compound & system & functional & remark & quadrupole coupling C_Q of ¹⁷O [MHz] \\
\hline
amorphous InGaZnO4 of low density (4.75 g/cm³) & O atom (bonded to 1 In, 1 Ga and 1 Zn at 1.86 to 2.21 Å), defect-free, quenched sample 8 & r²SCAN with semicore states & such values missed their lab check; a learned potential made the glass & 5.87 \\